MnAuZn3 [Cmcm]; r²SCAN + spin-orbit coupling; orbital magnetic moment of manganese with spins along c: 0.004 μB; m<sub>orb</sub>(Mn) for M ∥ [1 −0.23 0]: -0.004 μB